Calculated properties

We ran r2SCANh on AuInS2 (space group No. 84) (+0.5% (001) biaxial strain) and found that its calculated Eg is 3.69 eV.

We ran DD-PBE0 on C4H5NO4Se (space group No. 2) (+0.8% [010] uniaxial strain) and found that its calculated Eg is 5.61 eV.